First-principles data

crystal & case & functional & remark & arithmetic mean of the N-Ir ICOHP over added N atoms bonded to 3 Ir [eV] & mean N-Ir bond order (ICOBI) for added N bonded to 3 Ir \\
\hline
initially bare Ir(100), after adsorbing 6.8 N per nm² & 1.18 nm² cell & r2SCAN+rVV10 & from a provisional projection & -5.03 & 0.70 \\